Computed values

Calculations on Al1 Cu1 Hg2 Se4 (No. 121) with DFT (PBEsol) yield a V/N of 25 A^3/atom.

With HSE06 hybrid DFT, we obtain for Al3 Pd2 Rh1 Zr3 (No. 189) (remark: doubtful: it includes the strain energy of another functional's geometry) an enthalpy of formation of -0.9 eV per atom.

With DFT (PBEsol), we obtain for La2 Li3 Mg1 Pd4 (No. 21) (remark: doubtful) a ΔH_mix relative to Mg2LaPd2 (I4/mmm) and Li2LaPd2 (I4/mmm) of -12.26 meV/atom.

With r2SCAN meta-GGA, we obtain for Co2 P2 Y1 (No. 139) (-0.8% biaxial strain parallel to (100)) a V/N of 14 A^3/atom.

With HSE06 hybrid DFT, we obtain for La2 Pt3 Si1 (No. 25) a D(E) averaged from about 0.2 eV below to about 0.2 eV above EF of 0.453 states/eV per atom.

Calculations on Bi3 S3 Te2 (No. 139) with HSE06+D3(BJ) yield a V/N of 25 A^3/atom.

Calculations on Mg5 O6 Zn1 (No. 187) with mBJ yield a calculated band gap of 4.7 eV.

Calculations on Al3SbTe2 (C2/m) with r2SCAN meta-GGA yield a D(E) averaged from about 0.4 eV below to about 0.4 eV above EF of 0.272 states/eV per atom.

Calculations on W5Mo3 (P-4m2) with r2SCAN+SOC yield an enthalpy of formation of 0.1 eV per atom.

Calculations on Nb1 Sc2 Zn1 (No. 123) with MS1 (remark: doubtful: it includes the strain energy of another functional's geometry) yield an enthalpy of formation of -0.1 eV per atom.

Calculations on As1 Ga5 N4 (No. 119) (cell parameters taken from Al5N4As) with PET-OMAD-S (machine-learned potential) yield a wavenumber of the lowest-lying optical phonon at the Brillouin zone centre (negative if imaginary) of 68.47 cm⁻¹.

Calculations on Hf1 N6 Nb2 Ti3 (No. 149) with DFT (PBEsol) yield a bulk resistivity at room temperature of 30 uOhm cm.

With AM05, we obtain for Ag1 Au4 Ni1 (No. 123) (+3% shear, axes [100] and [001]) a D(E) averaged from about 0.2 eV below to about 0.2 eV above EF of 0.483 states/eV per atom.

Calculations on Cs1 Li1 Mn1 Te2 (No. 119) (-1.6% biaxial strain parallel to (001)) with MS-B86bl (remark: not the ground state) yield a max. atomic spin moment ms of 4.395 μ_B, an E_strain of 2.681 meV/atom and an average in-plane stress (tensile positive) of -0.659 GPa.

Calculations on ZrPbPtS6 (P3m1) (on the lattice of ZrSnPtS6) with rVV10 (remark: without LO-TO splitting) yield a highest-frequency Γ mode without LO–TO splitting of 324 cm⁻¹.

With r2SCAN+D4, we obtain for Br1 Cl1 H2 K4 (No. 10) (+3% biaxial strain parallel to (001)) an E_strain of 3.982 meV/atom and an average in-plane stress (tensile positive) of 0.724 GPa.

Calculations on Zn3InAlS6 (R3m) with DFT-LDA (remark: doubtful: the gap is so narrow that the bands may be crossed or inverted) yield a calculated band gap of 0.1 eV.

With r2SCAN meta-GGA, we obtain for Ca4 Po3 Te1 (No. 221) (+1.2% biaxial strain parallel to (001)) an εs of 13.

Calculations on PbGe7 (I-42m) with r2SCAN meta-GGA yield a wavenumber of the lowest-lying optical phonon at the Brillouin zone centre (negative if imaginary) of 59.64 cm⁻¹.

With HSE06 hybrid DFT, we obtain for Ba1 C2 Co2 (No. 139) a calculated band gap of 0.0 eV.

With HSE06 hybrid DFT, we obtain for Ca1 Cd1 Se2 (No. 166) (cell parameters taken from CaMgSe2) a calculated band gap of 2.8 eV.

With MVS, we obtain for Cd1 N2 (No. 191) a calculated band gap of 0.0 eV.

Calculations on monoclinic aluminium niobate (uniaxial strain ∥ [010]: +1.5%) with PBE0+SOC yield a calculated band gap of 5.8 eV.

Calculations on Ga1 In1 N3 Sc1 (No. 156) with TM yield an enthalpy of formation of -0.7 eV per atom.